First-principles data

Calculations on MgNi3B2 (space group P6422) with r2SCAN yield a ħω_ph at 50% of cumulative ρ(77 K) of 19 meV. Calculations on LaMgZn2In (space group I-4m2) with r2SCAN yield a ħω_ph at 50% of cumulative ρ(77 K) of 11 meV. With r2SCAN, we obtain for orthorhombic iridium monoboride (space group Cmcm, orthorhombic) a ħω_ph at 50% of cumulative ρ(77 K) of 10 meV. With PBEsol, we obtain for orthorhombic rhodium diselenide (space group Pnma, orthorhombic) a ħω_ph at 50% of cumulative ρ(77 K) of 13 meV. With r2SCAN, we obtain for tetragonal Ir₂SmGe₂ (space group P4/nmm, tetragonal) a ħω_ph at 50% of cumulative ρ(77 K) of 8.2 meV. Calculations on cubic Ti₈CN₇ (space group Fm3̄m, cubic) with r2SCAN yield a ħω_ph at 50% of cumulative ρ(77 K) of 24 meV. With PBEsol + SOC, we obtain for Y3Au2 (space group P4/mbm) a ħω_ph at 50% of cumulative ρ(77 K) of 8.2 meV. With r2SCAN, we obtain for La2Ru2Zn3 (space group C2/m) a ħω_ph at 50% of cumulative ρ(77 K) of 8.6 meV. With PBEsol + SOC, we obtain for rhombohedral Ga₂Y₂Te (space group R3̄m, rhombohedral) a ħω_ph at 50% of cumulative ρ(77 K) of 15 meV. With r2SCAN, we obtain for La6Ni6P17 (space group I-43m) a ħω_ph at 50% of cumulative ρ(77 K) of 14 meV. With PBEsol + SOC, we obtain for Ta2MoRh (space group Fm-3m) a ħω_ph at 50% of cumulative ρ(77 K) of 13 meV. With r2SCAN, we obtain for eta-Ti₃N₂ (space group R3̄m, rhombohedral) a ħω_ph at 50% of cumulative ρ(77 K) of 26 meV. Calculations on orthorhombic NiNbB (space group Cmcm, orthorhombic) with r2SCAN yield a ħω_ph at 50% of cumulative ρ(77 K) of 17 meV. Calculations on Sr3In5 (space group Cmcm) with r2SCAN yield a ħω_ph at 50% of cumulative ρ(77 K) of 10 meV. With r2SCAN, we obtain for Ti3N (space group R-3c) a ħω_ph at 50% of cumulative ρ(77 K) of 22 meV. With r2SCAN, we obtain for monoclinic W₃Ta (space group P2/m, monoclinic) a ħω_ph at 50% of cumulative ρ(77 K) of 19 meV.